Pb2SnTiO6 in P4/mmm, pressurized to 3 GPa | PBEsol | atomic volume: 13 Å³/atom
Al2Cu in P4/mmm | PET-OMat-S (machine-learned potential) | formation energy per atom: 0.0 eV/atom [lab value: Al2Cu (I4/mcm): formation enthalpy -9.75 kcal/mol (298 K)]
Al3PAs2 in Imm2, pressurized to 6 GPa | PBE (remark: without LO-TO splitting) | maximum zone-center phonon frequency (no LO-TO splitting): 450 cm^-1
tantalum carbide (TaC) in P6_3mc | PBEsol | density: 11.65 g cm⁻³ | mean nearest-neighbour distance: 2.065 Å | cell parameter a: 3.399 Å | c lattice constant: 10.99 Å | ⟨dNN⟩ (Ta site, 4-fold coordination): 2.075 Å [lab value: TaC (fcc, Fm-3m): density 14.5 g/cm³]